HSE gives a C(O) center in ferroelectric orthorhombic hafnium oxide (charge +1, spin 1/2, on the O site with 4 Hf at a mean 2.18 Å, about C1 symmetry, nucleus: O with 3 Hf at 2.04 to 2.22 Å, 2.56 Å from the atom with the most spin) (remark: the electron may be partly the host's own) a net p spin on the atom (in its PAW sphere) of 0.031 electrons. HSE gives N(O)-V(O) in β-gallium oxide [C2/m] (charge 0, spin 1/2, on the O site with 3 Ga at a mean 1.91 Å and the O site with 4 Ga at a mean 2.01 Å, about Cs symmetry, nucleus: O with 3 Ga at 1.83 to 1.94 Å, 4.3 Å from the atom with the most spin) (remark: this charge is never the stable one) a net p spin on the atom (in its PAW sphere) of 0.002 electrons.